* clean (111) surface of platinum, one impact of a neutral 6.8 eV Xe atom, incident at 30° from the normal, on a line that passes 0.61 Å from Pt at the top and 0.42 Å from Pt 2.3 Å below the top, slab at 0 K, at the moment of the greatest force on the projectile: RPBE on r2SCAN geometries (remark: not checked against measurements; one trajectory, not a mean) system potential energy measured from that of the unperturbed target and the free projectile 5.34 eV
* bare (-111)-oriented monoclinic HfO2 surface, one impact of a neutral 5 eV H atom, incident along the normal, aimed at a point 0.1 Å from the highest Hf atom, on a line that passes 1.69 Å from O at the top and 0.10 Å from Hf 0.9 Å below the top, slab at 0 K, at the moment of the greatest force on the projectile: PBEsol on r2SCAN geometries (remark: not checked against measurements; one trajectory, not a mean) system potential energy measured from that of the unperturbed target and the free projectile 4.73 eV
* rearranged form of amorphous SiO2 with F, one impact of a neutral 5 eV Cl atom, incident along the normal, aimed at a point 0.1 Å from the highest Si atom, on a line that passes 0.89 Å from F 0.8 Å above the top and 0.10 Å from Si 0.4 Å below the top, slab at 0 K, at the moment of the greatest force on the projectile: PBEsol on r2SCAN geometries (remark: not checked against measurements; one trajectory, not a mean; a learned potential made the glass) system potential energy measured from that of the unperturbed target and the free projectile 1.29 eV
* clean (110) surface of tungsten, one impact of a neutral 25 eV F atom, normal incidence, aimed 0.1 Å from the topmost W atom, impact parameters 0.10 Å to top-layer W and 1.48 Å to W lying 2.1 Å below the top, slab temperature 0 K, at maximum force on the projectile: PBEsol on r2SCAN geometries (remark: not checked against measurements; the pseudopotentials make the closest collision's repulsion too high; one trajectory, not a mean) system potential energy measured from that of the unperturbed target and the free projectile 22.23 eV
* F-terminated Si(100)-(2×1) (one F per dimer atom), one impact of a neutral 25 eV Ar atom, incident along the normal, aimed at a point 0.1 Å from the middle of the widest gap between the top atoms, on a line that passes 1.89 Å from Si 1.2 Å below the top and 0.15 Å from Si 2.5 Å below the top, slab at 0 K, at the moment of the greatest force on the projectile: PBEsol on r2SCAN geometries (remark: not checked against measurements; one trajectory, not a mean) system potential energy measured from that of the unperturbed target and the free projectile 13.04 eV
* (0001) plane of graphite, one impact of a neutral 14 eV Ar atom, projectile launched 45° from the normal, aimed to miss one top-layer carbon atom by 1.47 Å and another by 0.92 Å, 0 K substrate, taken when the projectile feels the strongest force: DFT (r2SCAN) (remark: not checked against measurements; one trajectory, not a mean) system potential energy measured from that of the unperturbed target and the free projectile 4.72 eV
* one-layer-thick 2D MoS2, one impact of a neutral 25 eV Xe atom, incident along the normal, on a line that passes 1.44 Å from S at the top and 1.89 Å from S at the top, slab at 0 K, at the moment of the greatest force on the projectile: DFT (r2SCAN) (remark: not checked against measurements; one trajectory, not a mean) system potential energy measured from that of the unperturbed target and the free projectile 10.13 eV
* bare Cu(111), one impact of a neutral 15 eV Ar atom, incident along the normal, on a line that passes 0.71 Å from Cu at the top and 1.90 Å from Cu at the top, slab at 0 K, at the moment of the greatest force on the projectile: PBEsol on r2SCAN geometries (remark: not checked against measurements; one trajectory, not a mean) system potential energy measured from that of the unperturbed target and the free projectile 8.43 eV